{"compound": "Ge2Sb2Se2Te3", "space_group": "Cm", "method": "PBEsol", "energy of formation [eV per atom]": -0.11}
{"compound": "CoZnO2", "space_group": "P3m1", "method": "MACE-MPA-0 (machine-learned potential)", "remark": "not the ground state", "volume [Å³ per atom]": 12.4}
{"compound": "Zr3GeO8", "space_group": "Cmmm", "method": "MACE-MPA-0 (machine-learned potential)", "bulk modulus [GPa]": 181}
{"compound": "CSi3", "space_group": "P3m1", "method": "GFN1-xTB (tight binding)", "volume [Å³ per atom]": 16.3}
{"compound": "AlSc3O6", "space_group": "R3", "system": "-1.5% uniaxial strain along [0001]", "method": "AM05", "remark": "doubtful", "mean electron mass [electron masses]": 2.59}
{"compound": "SbVTe4", "space_group": "P-6m2", "method": "LDA", "volume [Å³ per atom]": 26.3}
{"compound": "CdI2-type SnSe2", "method": "LDA", "lowest optical phonon at the zone centre (negative if imaginary) [cm⁻¹]": 127.8}
{"compound": "thortveitite-type In2Si2O7", "system": "-1.5% biaxial strain in the (100) plane", "method": "PET-OMat-S (machine-learned potential)", "energy relative to the unstrained cell [meV/atom]": 3.858, "mean in-plane stress, positive in tension [GPa]": -3.382}
{"compound": "InAl5PAs5", "space_group": "Cm", "method": "GFN1-xTB (tight binding)", "lowest optical phonon at the zone centre (negative if imaginary) [cm⁻¹]": 18.73}
{"compound": "YSi2TaO8", "space_group": "I-4m2", "method": "SevenNet-l3i5 (machine-learned potential)", "bulk modulus [GPa]": 207}
{"compound": "InGaSbAs", "space_group": "Pmm2", "method": "PBEsol", "shear modulus (Hill average) [GPa]": 27.67, "Young's modulus (Hill average) [GPa]": 70.62, "Poisson's ratio (Hill average)": 0.276, "Vickers hardness (empirical estimate) [GPa]": 4.179, "longitudinal speed of sound in a polycrystal [km/s]": 4.040, "transverse speed of sound in a polycrystal [km/s]": 2.247}
{"compound": "ordered Mg0.5Zn0.5O", "space_group": "R-3m", "system": "-1% uniaxial strain along [0001]", "method": "PBEsol+D3(BJ)", "energy relative to the unstrained cell [meV/atom]": 0.896, "uniaxial stress, positive in tension [GPa]": -3.015}
{"compound": "HfZr4Ti3Si8", "space_group": "Pm", "method": "WC", "density of states within about 0.4 eV of the Fermi level [states/eV per atom]": 0.363}
{"compound": "Pb3S2Se", "space_group": "P-3m1", "method": "MS2", "remark": "doubtful: it includes the strain energy of another functional's geometry", "energy of formation [eV per atom]": -0.51}
{"compound": "Al4Te2SeS", "space_group": "P3m1", "system": "-2% uniaxial strain along [1-100]", "method": "GLLB-SC", "hole mass (harmonic mean over directions) [m_e]": 0.339}
{"compound": "TaWSe4", "system": "2D sheet", "method": "PET-MAD-S 1.6 (machine-learned potential)", "energy of formation [eV per atom]": -0.77}
{"compound": "TiBiSc2O6", "space_group": "R32", "system": "at 6 GPa", "method": "AM05+U", "remark": "doubtful", "density of states within about 0.2 eV of the Fermi level [states/eV per atom]": 0.230, "spin polarisation near the Fermi level [%]": 42.30}
{"compound": "hexagonal BN", "system": "-1% biaxial strain in the (0001) plane", "method": "LDA", "energy relative to the unstrained cell [meV/atom]": 6.479, "mean in-plane stress, positive in tension [GPa]": -12.44}
{"compound": "SrMgCl4", "space_group": "R-3m", "method": "PBE", "energy of formation [eV per atom]": -2.02}
{"compound": "Ti8Al4CN3", "space_group": "P-3m1", "system": "-0.75% biaxial strain in the (10-10) plane", "method": "PET-OMat-S (machine-learned potential)", "volume [Å³ per atom]": 13.3}
{"compound": "W4Se5Te3", "space_group": "P3m1", "system": "+0.75% biaxial strain in the (0001) plane", "method": "PBE+D3(BJ)", "strain normal to the (0001) plane [%]": -0.307}
{"compound": "Sn2Ge5C", "space_group": "P3m1", "method": "MACE-MPA-0 (machine-learned potential)", "bulk modulus [GPa]": 54}
{"compound": "Ca3In2", "space_group": "P4/mbm", "method": "SevenNet-l3i5 (machine-learned potential)", "bulk modulus [GPa]": 30}
{"compound": "Sn4GeSi7", "space_group": "Cm", "method": "SevenNet-0 (machine-learned potential)", "energy of formation [eV per atom]": 0.14}